crystal & space group & system & theory & density of states N(E) averaged over approximately E_F ± 0.4 eV [states/eV per atom] \\
\hline
trigonal In3P2As & P-3m1, trigonal & Cd_{In} (next to 3 As and 3 P), 16.7% Cd doping & WC & 0.486 \\
cubic Ru3RhAl4 & Im-3m, cubic & Ni_{Rh}, sublattice concentration 1/4 & DFT (PBEsol) & 0.649 \\